DFT results

r2SCAN+rVV10 predicts that an F atom (in F4W; bonded to W; one of 2 alike) of the adsorbed product of the step O-H* + O-WF5* → (O)2WF4* + HF (earlier: WF6 binds at O-H and loses F as HF) on silanol-terminated SiO2 (α-cristobalite, (101) face) with 4.9 single ≡Si–OH sites per nm² (θ = 0.61 nm⁻²) (remark: the product may have lower forms) has a F–W bond length of 1.86 angstrom and a vertical position with respect to the top non-H surface atom prior to adsorption of 2.1 angstrom.